Calculated properties

According to HSE06 hybrid DFT, Sr<sub>8</sub>Sb<sub>4</sub>OF<sub>2</sub> in #139 (wavelength: 193) has a refractive index at 193 nm on HSE06's bands of 1.29 and a birefringence at 193 nm on HSE06's bands of 0.123.